Simulation summary

HSEsol predicts that a (111)-oriented cubic Ni3Rh surface [Pm-3m, No. 221] (6.2 Å thick layer) has a magnetic moment of 1.03 μB per atom.
BLYP predicts that monoclinic CoIr8Rh2 [C2/m, No. 12] has a magnetic moment of 0.09 μB per atom.
PBEsol gives the (0001) surface of NpCl3 [P63/m] (4.2 Å film) a magnetic moment of 1.00 μB per atom.
r2SCAN+D3(BJ)-ATM gives a two-dimensional (2D) nanosheet of monoclinic CuC4N2H4Cl2 [C2/m, No. 12] (layer number N = 1) a magnetic moment of 0.08 μB per atom.
HSE06 predicts that a (001)-oriented monoclinic NaO6Pb2Ru surface [P21/c, No. 14] (12.1 Å thick layer) has a magnetic moment of 0.14 μB per atom.
HSE06 predicts that a (010)-oriented orthorhombic Fe6Ni5Pd surface [Cmmm, No. 65] (5.3 Å thick layer) has a magnetic moment of 1.98 μB per atom.
HSE06 predicts that a two-dimensional (2D) nanosheet of trigonal Cr2MnO8 [P-3, No. 147] (layer number N = 1) has a magnetic moment of 0.27 μB per atom.
PBEsol predicts that a (110)-oriented tetragonal Al4Fe5Si surface [P4/mmm, No. 123] (8.0 Å thick layer) has a magnetic moment of 0.55 μB per atom.
SCAN+rVV10 predicts that the (11-20) surface of RuTlF6 [R-3m] (7.7 Å film) has a magnetic moment of 0.38 μB per atom.
r2SCAN gives the (100) surface of Sr2CuCrO3S [P4/nmm] (5.8 Å film) a magnetic moment of 0.38 μB per atom.
HSE06 gives monoclinic Fe6IrSn [C2/m, No. 12] a magnetic moment of 2.38 μB per atom.
r2SCAN predicts that a (101)-oriented tetragonal Al3FeRh2 surface [P4/mmm, No. 123] (8.3 Å thick layer) has a magnetic moment of 0.20 μB per atom.
HSE06 gives orthorhombic Co3Fe2Mn [Cmmm, No. 65] a magnetic moment of 2.60 μB per atom.
HSE06 gives a (110)-oriented cubic Co2MgNb surface [Fm-3m, No. 225] (8.4 Å thick layer) a magnetic moment of 0.44 μB per atom.
r2SCAN gives a (001)-oriented slab of Ba4PPt (≈10-Å-thick layer with the outermost Pt substituted by Rh, indices in the ordered crystal's lattice basis) a magnetic moment of 0.06 μB per atom.
r2SCAN predicts that a (11-20)-oriented rhombohedral AlCoNiPt surface [R3m, No. 160] (8.1 Å thick layer) has a magnetic moment of 0.61 μB per atom.